DFT results

Task: estimate the r2SCAN+U+rVV10 result for K3Mo2Cl9 in P63/m.
Answer: mean spins with what they induce (Mo) 3 μB

Task: estimate the DFT (r2SCAN) result for the potassium cobalt oxide K₃CoO₂ in Pnma, no. 62.
Answer: mean spins with what they induce (Co) 2 μB

Q: What does r2SCAN+U give for the lithium chromium tungsten oxide Li₂Cr₃WO₈ in Cc, no. 9?
A: The mean spins with what they induce (W) is 1 μB.

Q: What does r2SCAN+U give for Sr₂Co(OH)₆ in P2₁/c, no. 14?
A: The mean spins with what they induce (Co) is 3 μB.

Q: What does r2SCAN+U give for the lithium thallium nickel fluoride Li₂Tl₂NiF₆ in R3̄m, no. 166?
A: The mean spins with what they induce (Ni) is 2 μB.

Q: What does DFT (r2SCAN) give for calcium ferrate(IV) (CaFeO₃) in R3̄c, no. 167?
A: The mean spins with what they induce (Fe) is 3.92 μB.

Task: estimate the DFT (r2SCAN) result for C₁₃H₁₂MnN₈ in P1̄, no. 2.
Answer: mean spins with what they induce (Mn) 4.95 μB

Q: What does r2SCAN+U give for the lithium cobalt chloride Li₂CoCl₄ in P2/m, no. 10?
A: The mean spins with what they induce (Co) is 3 μB.

Task: estimate the r2SCAN+U result for the lithium nickel tin oxide Li₂NiSn₃O₈ in R3̄m, no. 166.
Answer: mean spins with what they induce (Ni) 2 μB

Q: What does r2SCAN+U give for NaMnBrCl₂ in Cmcm, no. 63?
A: The mean spins with what they induce (Mn) is 5 μB.

Task: estimate the DFT (r2SCAN) result for MnGa₂TeS₃ in P1, no. 1.
Answer: mean spins with what they induce (Mn) 5 μB

Q: What does r2SCAN+U give for the magnesium indium vanadium oxide MgIn₂VO₆ in P1, no. 1?
A: The mean spins with what they induce (V) is 1 μB.